{"compound": "α-PbO2-type germanium dioxide", "space_group": "Pbcn, no. 60", "system": "(011) facet", "method": "r²SCAN", "surface energy σ [J/m2]": 1.43}